- Y3O4 (R-3m): r2SCAN net spin moment 0.00 μ_B/atom
- Na2ZnGeS4 (Pc): r2SCAN net spin moment 0.00 μ_B/atom
- Mo (Im-3m): r2SCAN net spin moment 0.00 μ_B/atom
- HoScB4 (P6/mmm): r2SCAN (remark: 4f moments left out) net spin moment 0.00 μ_B/atom
- Sr3N8 (P4/mmm): r2SCAN+rVV10 net spin moment 0.00 μ_B/atom
- ScHf2Ge4VSe12 (P3): r2SCAN+rVV10 (remark: the magnetic order is undecided) net spin moment 0.11 μ_B/atom
- NaBaSnTaO6 (P4/nmm): r2SCAN net spin moment 0.00 μ_B/atom
- K2V(PO4)2 (C2/m): r2SCAN+U (remark: the magnetic order is undecided) net spin moment 0.08 μ_B/atom
- SnNbO3F (P2_1/c): r2SCAN+rVV10 net spin moment 0.00 μ_B/atom
- CuVO3 (Imma): r2SCAN+U net spin moment 0.00 μ_B/atom
- Ni6Hg2Cd2Zn3Al2 (Cmmm): r2SCAN net spin moment 0.00 μ_B/atom
- Cu7Al2O10 (C2/m): PBEsol (remark: the magnetic order is undecided) net spin moment 0.04 μ_B/atom
- La2W3O12 (C2/c): r2SCAN net spin moment 0.00 μ_B/atom
- LaSc2TlN (P4/mmm): r2SCAN net spin moment 0.00 μ_B/atom
- KMo2(PO4)3 (Pbcn): r2SCAN+U (remark: the magnetic order is undecided) net spin moment 0.00 μ_B/atom
- K6Li4Ba5Mg5H30 (P1): r2SCAN net spin moment 0.00 μ_B/atom
- Sc3InO6 (Pcca): r2SCAN net spin moment 0.00 μ_B/atom
- ScMoGe (I4/mmm): r2SCAN net spin moment 0.00 μ_B/atom
- CsNiGe4As6Te18 (P-3m1): r2SCAN+rVV10 net spin moment 0.00 μ_B/atom
- HgZn2BeTe4 (P-42m): r2SCAN+rVV10 net spin moment 0.00 μ_B/atom
- Na2Pd5AlI2Br2 (I4/mmm): r2SCAN+rVV10 net spin moment 0.00 μ_B/atom
- PbYO (P4/nmm): r2SCAN net spin moment 0.00 μ_B/atom
- MnNiAs (P-62m): r2SCAN net spin moment 0.00 μ_B/atom
- Ba2Sc4Os2SnGe (Pmma): r2SCAN net spin moment 0.00 μ_B/atom
- LuScPd (Pnma): r2SCAN net spin moment 0.00 μ_B/atom
- GaCl2F (P-1): r2SCAN+rVV10 net spin moment 0.00 μ_B/atom
- Pt4CuAg2Au5 (Amm2): r2SCAN net spin moment 0.00 μ_B/atom
- Pm30MgN30S (R-3): r2SCAN (remark: 4f moments left out) net spin moment 0.00 μ_B/atom
- HoCoC (P4_2/mmc): r2SCAN (remark: 4f moments left out) net spin moment 0.00 μ_B/atom
- Ni2FeS3 (Imm2): r2SCAN net spin moment 0.34 μ_B/atom
- Al2GeSe4 (P-3m1): r2SCAN+D4 net spin moment 0.00 μ_B/atom
- Pr4Ru3Rh12Hg9B8 (Cmmm): r2SCAN (remark: 4f moments left out) net spin moment 0.00 μ_B/atom